crystal, space group, functional, common logarithm of the Kondo scale T_K in K, fraction of time with no 4f electrons on Ce within the Kondo model [%], 4f hybridization strength averaged over the 3 eV below the Fermi level [meV]
cerium disilicide (CeSi₂), P6/mmm, DFT (PBEsol), 3.3, 19, 100